FrCsAg₂Te₂ [P-3m1] was studied in HSE06 hybrid DFT, where its calculated band gap Eg equals 1.3 eV.
Within HISS, Ga₂GeO₅ [Cmcm] is found to have a calculated band gap Eg of 5.9 eV.